First-principles data

Calculations on CsBaF3 [R3c] with G0W0+BSE yield an index of refraction at 589 nm (excitons included) of 1.542.
Calculations on wurtzite beryllium selenide [No. 186] (+4.5% shear, axes [1-100] and [11-20]) with G0W0+BSE yield an index of refraction at 589 nm (excitons included) of 2.584.
With HSE06+BSE, we obtain for HfSi2GeO8 [Cmm2] an index of refraction at 589 nm (excitons included) of 1.962.
Calculations on KLuO2 [R3m] with HSE06+BSE yield an index of refraction at 589 nm (excitons included) of 1.927.